First-principles data

subsurface interstitial H under the Mo(100) surface, the most weakly bound atom of an adsorbed layer of 15.1 H atoms/nm² (12 per cell), with the others left on the surface, most stable site up to 2.15 Å deep by rev-vdW-DF2 => wavenumber ν̃ of the lowest of three localised hydrogen vibrations in a static lattice 1156 cm-1, H vib. freq. (fixed host, 2nd highest of 3 modes) 1418 cm-1, ν_max(H) (highest of 3 modes, fixed host) 1536 cm-1
subsurface interstitial H under the Ni-terminated δ-Ni2Si(100) surface, axes b < a < c, the most weakly bound atom of an adsorbed layer of 9.6 H atoms/nm² (5 per cell), with the others left on the surface, most stable site up to 2.15 Å deep by rev-vdW-DF2 => wavenumber ν̃ of the lowest of three localised hydrogen vibrations in a static lattice 451 cm-1, H vib. freq. (fixed host, 2nd highest of 3 modes) 882 cm-1, ν_max(H) (highest of 3 modes, fixed host) 1107 cm-1